First-principles data

Within G₀W₀@r²SCAN (with r²SCAN's spin-orbit coupling added), ordered MgSe$_{0.5}$S$_{0.5}$ (P$\bar{4}$m2) is found to have a theoretical min. direct gap (G0W0, incl. SOC) of 4.81 eV and a theoretical minimum direct gap minus fundamental gap from G0W0 with spin-orbit coupling of 0.00 eV. ordered Cd$_{0.8}$Zn$_{0.2}$Se (R3m) was studied in G₀W₀@r²SCAN (with r²SCAN's spin-orbit coupling added), where its theoretical min. direct gap (G0W0, incl. SOC) equals 1.67 eV and its theoretical minimum direct gap minus fundamental gap from G0W0 with spin-orbit coupling equals 0.00 eV.